According to SCAN+rVV10, Pd5Ag2Sb (I4/mmm) has a density of electronic states g(E) within roughly 0.2 eV on either side of the Fermi level of 0.430 states/eV per atom.
According to r2SCAN, manganese monogermanide (No. 191) has a density of electronic states g(E) within roughly 0.2 eV on either side of the Fermi level of 0.312 states/eV per atom, a spin polarization near the Fermi level of -28.06 %, a Hill shear modulus of 85.43 GPa, an E_Hill of 209.3 GPa, a second-order elastic constant C11 of 275.5 GPa and a second-order elastic constant C12 of 85.50 GPa.